wurtzite ZnO, Cu on the Zn site paired with the H interstitial (Cu_Zn–H_i), net spin 1 μB at charge +1 and 0 μB at charge 0 | HSE06 + one-dimensional multiphonon theory (remark: such values missed their lab check badly, and real capture can be far faster) | σ_n(T = 300 K) for direct multiphonon capture of an electron at a defect of charge +1 9.5e-14 cm² | σ_n(T = 150 K) for direct multiphonon capture of an electron at a defect of charge +1 2.2e-13 cm² | σ_n(T = 450 K) for direct multiphonon capture of an electron at a defect of charge +1 5.5e-14 cm² | direct multiphonon electron capture coefficient at room temperature for the defect in charge state +1 2.2e-06 cm³/s | apparent activation energy for thermally activated electron capture, from σ_n(T) near 300 K, capture at charge +1 -0.03 eV
monoclinic HfO2 (P21/c), N on O's site next to Ta on Hf's site, on the O site with 4 Hf neighbours at a mean 2.20 Å, net spin 0 μB at charge 0 and 1 μB at charge -1 | r2SCAN + one-dimensional multiphonon theory with HSE06 coupling (remark: from an extrapolated curve; such values missed their lab check badly, and real capture can be far faster) | σ_n(T = 300 K) for direct multiphonon capture of an electron at a defect of charge 0 8.2e-15 cm²
monoclinic InGaZnO4 (P2/m), Al on the Zn site paired with a native O interstitial (Al_Zn–O_i), with its cations ordered, net spin 1 μB at charge 0 and 0 μB at charge -1 | r2SCAN + one-dimensional multiphonon theory with HSE06 coupling (remark: one charge is never the lowest (negative U); from an extrapolated curve; other routes probably dominate; such values missed their lab check badly, and real capture can be far faster) | σ_p (direct multiphonon, 300 K, q = -1) 5e-15 cm²
diamond-cubic Ge, substitutional As atom paired with a substitutional P atom (AsGe–PGe), net spin 0 μB at charge +2 and 1 μB at charge +1 | HSE06 + one-dimensional multiphonon theory (remark: the pair isn't bound at some charges; from an extrapolated curve; other routes probably dominate; such values missed their lab check badly, and real capture can be far faster) | σ_n(T = 300 K) for direct multiphonon capture of an electron at a defect of charge +2 1.2e-15 cm² | σ_n(T = 150 K) for direct multiphonon capture of an electron at a defect of charge +2 1.3e-16 cm² | σ_n(T = 450 K) for direct multiphonon capture of an electron at a defect of charge +2 4.2e-15 cm² | direct multiphonon electron capture coefficient at room temperature for the defect in charge state +2 3e-08 cm³/s | apparent activation energy for thermally activated electron capture, from σ_n(T) near 300 K, capture at charge +2 0.09 eV
cubic InP (F-43m), P-on-In antisite (PIn), net spin 0 μB at charge +2 and 1 μB at charge +1 | DD-r2SCAN + one-dimensional multiphonon theory with HSE06 coupling (remark: from an extrapolated curve; depends on where the coupling is taken; such values missed their lab check badly, and real capture can be far faster) | σ_n(T = 300 K) for direct multiphonon capture of an electron at a defect of charge +2 1.3e-13 cm²
4H-SiC (P63mc), F on the C site paired with a vacant C site (FC–VC), on the hexagonal site of C and the quasi-cubic site of C, net spin 0 μB at charge +1 and 1 μB at charge 0, in a metastable form at charge 0 | HSE06 + one-dimensional multiphonon theory (remark: it has rearranged away from the named sites; from an extrapolated curve; such values missed their lab check badly, and real capture can be far faster) | σ_n(T = 300 K) for direct multiphonon capture of an electron at a defect of charge +1 1.4e-14 cm² | σ_n(T = 150 K) for direct multiphonon capture of an electron at a defect of charge +1 2.2e-14 cm² | σ_n(T = 450 K) for direct multiphonon capture of an electron at a defect of charge +1 1.1e-14 cm² | direct multiphonon electron capture coefficient at room temperature for the defect in charge state +1 2.7e-07 cm³/s | apparent activation energy for thermally activated electron capture, from σ_n(T) near 300 K, capture at charge +1 -0.01 eV
alpha-quartz SiO2 (P3221), Mg on Si's site next to interstitial Li, net spin 2 μB at charge +1 and 1 μB at charge 0 | HSE06 + one-dimensional multiphonon theory (remark: the spin is unsure; the carrier changes its orbital on the way; from an extrapolated curve; such values missed their lab check badly, and real capture can be far faster) | σ_p (direct multiphonon, 300 K, q = 0) 9.3e-15 cm² | σ_p (direct multiphonon, 150 K, q = 0) 1.4e-14 cm² | σ_p (direct multiphonon, 450 K, q = 0) 7e-15 cm² | hole trapping coefficient at room temperature via direct multiphonon emission, trap charge state 0 prior to capture 5.3e-08 cm³/s | apparent activation energy E_σ for hole capture at charge 0, from the cross-section near 300 K -0.02 eV
zincblende GaAs (F-43m), native As interstitial (As_i), net spin 0 μB at charge +1 and 1 μB at charge 0, in a metastable form at charge +1 | HSE06 + one-dimensional multiphonon theory (remark: such values missed their lab check badly, and real capture can be far faster) | σ_p (direct multiphonon, 300 K, q = 0) 9.6e-18 cm² | σ_p (direct multiphonon, 150 K, q = 0) 3.7e-18 cm² | σ_p (direct multiphonon, 450 K, q = 0) 1.3e-17 cm² | hole trapping coefficient at room temperature via direct multiphonon emission, trap charge state 0 prior to capture 1.5e-10 cm³/s | apparent activation energy E_σ for hole capture at charge 0, from the cross-section near 300 K 0.03 eV